Calculated properties

1. Ge2STe (space group No. 8), +1.2% uniaxial strain along [100]: DFT-PBE (remark: doubtful) cell length a 7.621 Å